Calculated properties

[LDA] superlattice of alternating rutile TiO₂ and HfO₂ layers in the (101) orientation, 3/1 cation-layer sequence, stress-free, sp. gr. P21/c, ideal rutile axis convention (remark: the same calculation in PBEsol on the r2SCAN+rVV10 structure missed its lab check; the rutile cell can't hold a distortion that may lower it): high-frequency dielectric constant along a = 6.58, electronic dielectric constant ε∞ along b = 6.67, ε∞ (E ∥ c) = 7.63
[HSE06 on r2SCAN+rVV10 geometries] P42/nmc-phase ZrO₂ whose cation sites are 6.25% Lu and whose O sites are 1.56% vacant, the vacancies compensating the dopant, in-plane lattice fixed to the polar phase's (111) plane at +2% biaxial strain, most stable orientation of this phase, one Zr₃₀Lu₂O₆₃ special quasirandom structure (remark: not checked against measurements): energy of the highest filled state with respect to the polar Pca2_1 film's, with the anions as the alignment reference = -0.13 eV, ΔEC relative to the polar Pca21 film (aligned at the anions) = 0.54 eV